Computed values

Within r²SCAN ΔSCF on r²SCAN+rVV10 geometries, a surface O atom (bonded to 4 Zn; 1.7 Å below the adsorbate-free surface's top heavy atom) beside reacted XeF2 (split into FXe (on O) and F (on Zn)) on ZnO(10-10) (wurtzite), fluorinated, 11.9 F per square nanometre (coverage 0.75 per nm²) (remark: its lab check passed, but had no case like this; the surface is metastable, as it has a lower form; other products may be lower) is found to have an O 1s core-level binding energy (CLBE, from the surface's pre-adsorption vacuum level, aligned to one measured peak) of 537.09 eV, an O 1s binding energy shift relative to the substrate peak of -0.09 eV, an initial-state O 1s chemical shift referenced to the substrate signal of -0.21 eV and a final-state component of the O 1s CLS (referenced to the substrate line) of 0.12 eV.
Within PBEsol ΔSCF on r²SCAN+rVV10 geometries, a surface O atom (bonded to H and Zr, and to Sn of the adsorbate; accepting an H bond from O; 0.4 Å above the adsorbate-free surface's top heavy atom) beside intact adsorbed Sn(NMe2)4 on hydroxylated monoclinic ZrO2(-111), with 4.5 bridging OH per nm² (coverage 0.75 per nm²) (remark: its lab check passed, but had no case like this; a bond of the surface opens) is found to have an O 1s core-level binding energy (CLBE, from the surface's pre-adsorption vacuum level, aligned to one measured peak) of 536.12 eV and an O 1s binding energy shift relative to the substrate peak of 1.29 eV.
An O atom (bonded to C) of intact adsorbed CoCp(CO)2 on fluorinated monoclinic HfO2(-111) surface (18.3 F/nm²) (coverage 0.76 per nm²) was studied in r²SCAN ΔSCF on r²SCAN+rVV10 geometries (remark: its lab check passed, but had no case like this; the surface is metastable, as it has a lower form; a bond of the surface opens), where its O 1s core-level binding energy (CLBE, from the surface's pre-adsorption vacuum level, aligned to one measured peak) equals 539.40 eV, its O 1s binding energy shift relative to the substrate peak equals 1.56 eV, its initial-state O 1s chemical shift referenced to the substrate signal equals 0.61 eV and its final-state component of the O 1s CLS (referenced to the substrate line) equals 0.95 eV.
A surface O atom (bonded to 2 Al, and to Mg of the adsorbate; level with the adsorbate-free surface's top heavy atom; one of 2 alike) beside the adsorbed product of the step O-H* + O-Mg(C5H5)* → (O)2Mg* + CpH (earlier: MgCp2 binds at O-H and loses Cp as CpH) on hydroxylated α-Al2O3(0001), with 15.3 bridging OH per nm² (coverage 0.73 per nm²) was studied in r²SCAN ΔSCF on r²SCAN+rVV10 geometries (remark: its lab check passed, but had no case like this; the product may have lower forms), where its O 1s core-level binding energy (CLBE, from the surface's pre-adsorption vacuum level, aligned to one measured peak) equals 533.38 eV, its O 1s binding energy shift relative to the substrate peak equals -0.86 eV, its initial-state O 1s chemical shift referenced to the substrate signal equals -1.27 eV and its final-state component of the O 1s CLS (referenced to the substrate line) equals 0.41 eV.
A surface O atom (bonded to Ta, and to Al of the adsorbate; 0.2 Å below the adsorbate-free surface's top heavy atom) beside the adsorbed product of the step O-H* + O-AlMeCl* → (O)2AlCl* + CH4 (earlier: AlMe2Cl monomer binds at O-H and loses Me as CH4) on amorphous Ta2O5 with 4.7 OH per nm² (coverage 0.79 per nm²) was studied in r²SCAN ΔSCF on r²SCAN+rVV10 geometries (remark: its lab check passed, but had no case like this; one small patch, and a learned potential made the glass; the surface is metastable, as it has a lower form; the product may have lower forms), where its O 1s core-level binding energy (CLBE, from the surface's pre-adsorption vacuum level, aligned to one measured peak) equals 535.01 eV, its O 1s binding energy shift relative to the substrate peak equals -0.22 eV, its initial-state O 1s chemical shift referenced to the substrate signal equals -0.70 eV and its final-state component of the O 1s CLS (referenced to the substrate line) equals 0.48 eV.
An O atom (bonded to C and Al; accepting 2 H bonds from O) of intact adsorbed AlMe2(OiPr) on (0001) face of beta-Si3N4 bearing 6.0 OH and 6.0 NH species per square nanometre (coverage 0.67 per nm²) was studied in HSE06 ΔSCF on r²SCAN+rVV10 geometries (remark: its lab check passed, but had no case like this; the surface is metastable, as it has a lower form), where its O 1s core-level binding energy (CLBE, from the surface's pre-adsorption vacuum level, aligned to one measured peak) equals 536.66 eV.
A surface O atom (bonded to H and Si, and to Sc of the adsorbate; 0.2 Å above the adsorbate-free surface's top heavy atom) beside intact adsorbed Sc(MeCp)3 on α-cristobalite SiO2(101) slab with single (Q3) silanols at a coverage of 4.9 nm⁻² (coverage 0.61 per nm²) was studied in HSE06 ΔSCF on r²SCAN+rVV10 geometries (remark: its lab check passed, but had no case like this; partly dissociated, with a bond stretched by over 18%), where its O 1s core-level binding energy (CLBE, from the surface's pre-adsorption vacuum level, aligned to one measured peak) equals 538.84 eV and its O 1s binding energy shift relative to the substrate peak equals 0.88 eV.
Within LAK ΔSCF on r²SCAN geometries, an O atom (bonded to 1 Al at 1.77 Å and 3 Mo at 2.08 to 2.22 Å; 3.2 Å from the defect's centre; 1.3 Å outside the electrode's outer plane) at C on O's site (0.9 Å outside the electrode's outer plane) in a stack of Mo(110)/amorphous Al2O3/Mo(110) with an excess of 6.2 O atoms nm⁻² (remark: atoms' shifts narrowly missed their lab check; one small model of the interface; the stack has a lower, rebuilt form; includes a wider rearrangement of the stack; atoms move off their sites; the oxide's binding energies are probably too high) is found to have a Fermi-level-referenced O 1s binding energy (calibrated with one measured line) of 531.01 eV.
Within r²SCAN ΔSCF on r²SCAN+rVV10 geometries, an O atom (bonded to 3 Ta of the surface; one of 2 alike) of reacted O2 (split into 2 × O (on Ta)) on bare Ta(110) slab (coverage 0.81 per nm²) (remark: other products may be lower) is found to have an O 1s BE (vs. E_F, one-point calibration to experiment) of 530.59 eV.
Within RPBE ΔSCF on r²SCAN+rVV10 geometries, an O atom (bonded to C and Ti, and to Rh of the surface; one of 3 alike) of intact adsorbed Ti(OMe)4 on bare Rh(111) slab (coverage 1.01 per nm²) (remark: its lab check passed, but had no case like this) is found to have an O 1s BE (vs. E_F, one-point calibration to experiment) of 530.79 eV.
Within HSE06 ΔSCF on r²SCAN+rVV10 geometries, a surface O atom (bonded to Ti, and to Ti of the adsorbate; 0.4 Å below the adsorbate-free surface's top heavy atom) beside the adsorbed product of the step O-H* + TiI4 → O-TiI3* + HI on hydroxylated anatase TiO2(001) surface (4.7 terminal OH/nm²) (coverage 0.78 per nm²) (remark: its lab check passed, but had no case like this; the real surface's full reconstruction is left out; the product may have lower forms) is found to have an O 1s core-level binding energy (CLBE, from the surface's pre-adsorption vacuum level, aligned to one measured peak) of 535.59 eV and an O 1s binding energy shift relative to the substrate peak of -0.17 eV.
Within r²SCAN ΔSCF on r²SCAN+rVV10 geometries, an O atom (in CH3O3S; bonded to S, and to Sn of the surface) of the adsorbed product of the step OH* + MeSO3H → O3SMe* + H2O on hydroxylated rutile SnO2(110) with 4.7 terminal and 4.7 bridging OH per nm² (coverage 0.78 per nm²) (remark: its lab check passed, but had no case like this; the product may have lower forms) is found to have an O 1s core-level binding energy (CLBE, from the surface's pre-adsorption vacuum level, aligned to one measured peak) of 537.38 eV, an O 1s binding energy shift relative to the substrate peak of 1.38 eV, an initial-state O 1s chemical shift referenced to the substrate signal of 0.25 eV and a final-state component of the O 1s CLS (referenced to the substrate line) of 1.13 eV.
Within HSE06 ΔSCF on r²SCAN+rVV10 geometries, a surface O atom (bonded to H and 3 La, and to Zr of the adsorbate; donating an H bond to N; 0.1 Å below the adsorbate-free surface's top heavy atom) beside the adsorbed product of the step O-H* + Zr(NMe2)4 → O-Zr(NMe2)3* + HNMe2 on hydroxylated hexagonal La2O3(0001), with 10.0 OH per nm² (coverage 0.83 per nm²) (remark: its lab check passed, but had no case like this; one of several forms of this termination; the surface is metastable, as it has a lower form; the product may have lower forms; a little less sure, as it converged slowly) is found to have an O 1s core-level binding energy (CLBE, from the surface's pre-adsorption vacuum level, aligned to one measured peak) of 534.11 eV.
Within PBEsol ΔSCF on r²SCAN+rVV10 geometries, a surface O atom (bonded to H and Ga, and to Hf of the adsorbate; donating an H bond to O; level with the adsorbate-free surface's top heavy atom) beside reacted Hf(NMe2)4 (split into C6H18HfN3 (on O) and C2H7N (with H from the slab, with no bond to the surface)) on (OH + H)/GaN(10-10) (one Ga-OH bond per top Ga, one N-H bond per top N) (coverage 1.01 per nm²) (remark: its lab check passed, but had no case like this; other products may be lower) is found to have an O 1s core-level binding energy (CLBE, from the surface's pre-adsorption vacuum level, aligned to one measured peak) of 536.53 eV.
Within r²SCAN ΔSCF, an O atom (bonded to 1 Si at 1.57 Å and 1 Mg at 1.84 Å with an angle of 123°; bonded to the added Mg; 4.6 Å into the amorphous SiO2 from the electrode's outer plane) at Mg on Si's site (3.2 Å into the amorphous SiO2 from the electrode's outer plane) in a stack of Mo(110)/amorphous SiO2/Mo(110) with an excess of 1.8 O atoms nm⁻² (remark: atoms' shifts narrowly missed their lab check; one small model of the interface; the stack has a lower, rebuilt form; includes a wider rearrangement of the stack; the oxide's binding energies are probably too high) is found to have a Fermi-level-referenced O 1s binding energy (calibrated with one measured line) of 530.57 eV.
Within r²SCAN ΔSCF on r²SCAN+rVV10 geometries, a surface O atom (bonded to 3 Y, and to Mo of the adsorbate; 0.1 Å above the adsorbate-free surface's top heavy atom) beside intact adsorbed MoO2Cl2 on bare bixbyite Y2O3(111) (coverage 0.52 per nm²) (remark: its lab check passed, but had no case like this; partly dissociated, with a bond stretched by over 18%; at best metastable, as a reacted form is lower) is found to have an O 1s core-level binding energy (CLBE, from the surface's pre-adsorption vacuum level, aligned to one measured peak) of 535.88 eV, an O 1s binding energy shift relative to the substrate peak of 2.07 eV, an initial-state O 1s chemical shift referenced to the substrate signal of 2.14 eV and a final-state component of the O 1s CLS (referenced to the substrate line) of -0.07 eV.
A surface O atom (bonded to 3 Ru, and to Si of the adsorbate; 0.1 Å above the adsorbate-free surface's top heavy atom) beside intact adsorbed SiI4 on Ru(0001), with a quarter layer of O in hcp hollows (2×2) (coverage 0.99 per nm²) was studied in r²SCAN ΔSCF on r²SCAN+rVV10 geometries (remark: its lab check passed, but had no case like this; at best metastable, as a reacted form is lower), where its O 1s BE (vs. E_F, one-point calibration to experiment) equals 531.36 eV.
Within PBEsol ΔSCF on r²SCAN+rVV10 geometries, an O atom (bonded to C, and to 2 W of the surface) of intact adsorbed butanal on bare W(110) slab (coverage 0.88 per nm²) (remark: its lab check passed, but had no case like this) is found to have an O 1s BE (vs. E_F, one-point calibration to experiment) of 531.67 eV.
An O atom (bonded to C and Ti, and to Ta of the surface; one of 4 alike) of intact adsorbed Ti(OiPr)4 on clean (100) facet of the cubic polymorph of TaN (distorted structure) (coverage 0.65 per nm²) was studied in r²SCAN ΔSCF on r²SCAN+rVV10 geometries (remark: its lab check passed, but had no case like this; the thin slab distorts; the surface is metastable, as it has a lower form; the slab is probably too thin, so it may be 0.4 eV off; the hole is probably overscreened in this small cell), where its O 1s BE (vs. E_F, one-point calibration to experiment) equals 532.16 eV.
Within RPBE ΔSCF on r²SCAN+rVV10 geometries, an O atom (bonded to C; O-C 1.14 Å; one of 2 alike) of intact adsorbed Co2(CO)8 on bare Cu(111) slab (coverage 1.14 per nm²) (remark: its lab check passed, but had no case like this; at best metastable, as a reacted form is lower; a charge-transfer final state, so the main line may lie higher) is found to have an O 1s BE (vs. E_F, one-point calibration to experiment) of 533.28 eV.
Within r²SCAN ΔSCF on r²SCAN+rVV10 geometries, an O atom (bonded to Ga and As of the surface; accepting an H bond from O) of reacted H2O2 (split into H2O (on Ga) and O (on As and Ga)) on GaAs(110) (clean surface) (coverage 0.74 per nm²) (remark: its lab check passed, but had no case like this; other products may be lower) is found to have an O 1s core-level binding energy (CLBE, from the surface's pre-adsorption vacuum level, aligned to one measured peak) of 535.18 eV.
A surface O atom (bonded to 3 Ti, and to Si of the adsorbate; 0.1 Å above the adsorbate-free surface's top heavy atom) beside the adsorbed product of the step O-H* + SiH3(NiPr2) → O-SiH3* + HNiPr2 on TiN(111) covered by 2/3 ML O + 1/3 ML OH, both on the N sites that continue the bulk lattice (coverage 1.08 per nm²) was studied in RPBE ΔSCF on r²SCAN+rVV10 geometries (remark: its lab check passed, but had no case like this; an idealized termination; the product may have lower forms), where its O 1s BE (vs. E_F, one-point calibration to experiment) equals 531.81 eV.
An O atom (bonded to 2 Si of the surface) of reacted N2O (split into N2 (with no bond to the surface) and O (on Si)) on hydrogen-passivated Si(110) surface with one H per outermost Si atom (coverage 0.80 per nm²) was studied in r²SCAN ΔSCF on r²SCAN+rVV10 geometries (remark: other products may be lower), where its O 1s core-level binding energy (CLBE, from the surface's pre-adsorption vacuum level, aligned to one measured peak) equals 535.96 eV.